When zinc blende Si0.5Sn0.5 is calculated with GFN1-xTB (tight binding), the total energy with respect to the I-4m2 structure is 279.4 meV per atom.